1. Os2Sn3 (space group Pbcn): r²SCAN crystal density 12.70 g/cm3, decomposition energy ΔEd (compound minus competing phases) 201 meV atom⁻¹, E_coh per atom 5.00 eV/atom
2. AlZnAsS (space group Pmm2): r²SCAN crystal density 3.90 g/cm3, E_coh per atom 3.48 eV/atom
3. Sn₃Ti₂O₁₀ (space group Cmm2): r²SCAN crystal density 5.92 g/cm3, decomposition energy ΔEd (compound minus competing phases) 32 meV atom⁻¹, E_coh per atom 5.56 eV/atom
4. SnHgAg₂Te₄ (space group I-4): r²SCAN crystal density 6.38 g/cm3, decomposition energy ΔEd (compound minus competing phases) -13 meV atom⁻¹, E_coh per atom 2.50 eV/atom